Q: What does r²SCAN give for Y3PdPt2 (Cmmm)?
A: The reflectance (450 nm) is 35 %, the reflectance (550 nm) is 48 %, the reflectance (633 nm) is 56 % and the reflectance (650 nm) is 57 %.

Q: What does r²SCAN give for tetragonal Cr2Ir3Zn (P4/mmm)?
A: The reflectance (450 nm) is 59 %, the reflectance (550 nm) is 62 %, the reflectance (633 nm) is 64 % and the reflectance (650 nm) is 65 %.

Q: What does r²SCAN give for tetragonal Ca2Ir3PtGe4 (P-4m2)?
A: The reflectance (450 nm) is 49 %, the reflectance (550 nm) is 54 %, the reflectance (633 nm) is 63 % and the reflectance (650 nm) is 65 %.

Q: What does r²SCAN give for orthorhombic TiMnAl2 (Cmcm)?
A: The reflectance (450 nm) is 51 %, the reflectance (550 nm) is 53 %, the reflectance (633 nm) is 54 % and the reflectance (650 nm) is 54 %.

Q: What does r²SCAN give for HfZrNb4 (F-43m)?
A: The reflectance (450 nm) is 67 %, the reflectance (550 nm) is 63 %, the reflectance (633 nm) is 60 % and the reflectance (650 nm) is 59 %.

Q: What does r²SCAN give for cubic LiRhAl2 (Fm-3m)?
A: The reflectance (450 nm) is 37 %, the reflectance (550 nm) is 35 %, the reflectance (633 nm) is 75 % and the reflectance (650 nm) is 79 %.

Task: estimate the r2SCAN+rVV10 result for monoclinic Hg2AsF6 (C2/m).
Answer: reflectance (450 nm) 36 %, reflectance (550 nm) 37 %, reflectance (633 nm) 37 % and reflectance (650 nm) 37 %

Q: What does r²SCAN give for Hf10NbAlSb4 (I422)?
A: The reflectance (450 nm) is 48 %, the reflectance (550 nm) is 50 %, the reflectance (633 nm) is 53 % and the reflectance (650 nm) is 54 %.

Q: What does r²SCAN give for ZrZnGa (P63/mmc)?
A: The reflectance (450 nm) is 44 %, the reflectance (550 nm) is 48 %, the reflectance (633 nm) is 51 % and the reflectance (650 nm) is 51 %.

Task: estimate the r²SCAN result for rhombohedral V4Mo (R-3m).
Answer: reflectance (450 nm) 54 %, reflectance (550 nm) 57 %, reflectance (633 nm) 58 % and reflectance (650 nm) 58 %

Q: What does r²SCAN give for orthorhombic LaNi2In5 (Immm)?
A: The reflectance (450 nm) is 57 %, the reflectance (550 nm) is 52 %, the reflectance (633 nm) is 56 % and the reflectance (650 nm) is 56 %.

Q: What does r²SCAN give for monoclinic La5Sn (C2/m)?
A: The reflectance (450 nm) is 61 %, the reflectance (550 nm) is 66 %, the reflectance (633 nm) is 66 % and the reflectance (650 nm) is 66 %.

Task: estimate the r²SCAN result for rhombohedral Ca2Pd3Sb (R-3m).
Answer: reflectance (450 nm) 51 %, reflectance (550 nm) 58 %, reflectance (633 nm) 57 % and reflectance (650 nm) 57 %

Q: What does r²SCAN give for hexagonal La3Mg2Pt3 (P6_3/mcm)?
A: The reflectance (450 nm) is 39 %, the reflectance (550 nm) is 48 %, the reflectance (633 nm) is 59 % and the reflectance (650 nm) is 60 %.

Q: What does r²SCAN give for tetragonal SrRu4P3 (P4/mmm)?
A: The reflectance (450 nm) is 46 %, the reflectance (550 nm) is 43 %, the reflectance (633 nm) is 49 % and the reflectance (650 nm) is 50 %.

Q: What does r²SCAN give for tetragonal Pd8In2Te (P4/mmm)?
A: The reflectance (450 nm) is 60 %, the reflectance (550 nm) is 66 %, the reflectance (633 nm) is 70 % and the reflectance (650 nm) is 70 %.

Q: What does r²SCAN give for orthorhombic Ag3Au2Ge (Imma)?
A: The reflectance (450 nm) is 60 %, the reflectance (550 nm) is 63 %, the reflectance (633 nm) is 65 % and the reflectance (650 nm) is 66 %.

Q: What does r²SCAN give for CrMn2Rh (P4/mmm)?
A: The reflectance (450 nm) is 48 %, the reflectance (550 nm) is 48 %, the reflectance (633 nm) is 48 % and the reflectance (650 nm) is 49 %.

Q: What does r2SCAN+rVV10 give for Sr2RhAs (Amm2)?
A: The reflectance (450 nm) is 41 %, the reflectance (550 nm) is 47 %, the reflectance (633 nm) is 50 % and the reflectance (650 nm) is 50 %.

Task: estimate the r²SCAN result for cubic CaNi4Sn12 (Im-3).
Answer: reflectance (450 nm) 66 %, reflectance (550 nm) 66 %, reflectance (633 nm) 67 % and reflectance (650 nm) 66 %

Task: estimate the r²SCAN result for monoclinic CaYAu6 (C2/m).
Answer: reflectance (450 nm) 45 %, reflectance (550 nm) 62 %, reflectance (633 nm) 76 % and reflectance (650 nm) 78 %

Q: What does r2SCAN+rVV10 give for rhombohedral Bi4Se2S (R-3m)?
A: The reflectance (450 nm) is 55 %, the reflectance (550 nm) is 48 %, the reflectance (633 nm) is 46 % and the reflectance (650 nm) is 45 %.

Q: What does r²SCAN give for TiVAu (P4/nmm)?
A: The reflectance (450 nm) is 57 %, the reflectance (550 nm) is 53 %, the reflectance (633 nm) is 54 % and the reflectance (650 nm) is 54 %.

Task: estimate the r²SCAN result for hexagonal Hf2RhAl3 (P6_3/mmc).
Answer: reflectance (450 nm) 45 %, reflectance (550 nm) 51 %, reflectance (633 nm) 53 % and reflectance (650 nm) 53 %

Task: estimate the r2SCAN+rVV10 result for CsCl-type LaAs.
Answer: reflectance (450 nm) 52 %, reflectance (550 nm) 41 %, reflectance (633 nm) 33 % and reflectance (650 nm) 32 %

Task: estimate the r²SCAN result for HfNi9Sn2 (P4/mmm).
Answer: reflectance (450 nm) 51 %, reflectance (550 nm) 60 %, reflectance (633 nm) 65 % and reflectance (650 nm) 65 %

Task: estimate the r²SCAN result for TiTa2Pt (P42/mmc).
Answer: reflectance (450 nm) 63 %, reflectance (550 nm) 65 %, reflectance (633 nm) 66 % and reflectance (650 nm) 66 %

Task: estimate the r²SCAN result for cubic NbMnRuSi (F-43m).
Answer: reflectance (450 nm) 57 %, reflectance (550 nm) 58 %, reflectance (633 nm) 58 % and reflectance (650 nm) 58 %

Q: What does r²SCAN give for monoclinic ZnAs (Cm)?
A: The reflectance (450 nm) is 44 %, the reflectance (550 nm) is 45 %, the reflectance (633 nm) is 41 % and the reflectance (650 nm) is 41 %.

Q: What does r²SCAN give for orthorhombic Ti2NbMo3 (Cmmm)?
A: The reflectance (450 nm) is 55 %, the reflectance (550 nm) is 54 %, the reflectance (633 nm) is 55 % and the reflectance (650 nm) is 56 %.

Task: estimate the r²SCAN result for Y2MgAl3 (P63/mmc).
Answer: reflectance (450 nm) 55 %, reflectance (550 nm) 57 %, reflectance (633 nm) 57 % and reflectance (650 nm) 57 %

Task: estimate the r²SCAN result for SrIn2Ge (P21/m).
Answer: reflectance (450 nm) 54 %, reflectance (550 nm) 58 %, reflectance (633 nm) 60 % and reflectance (650 nm) 60 %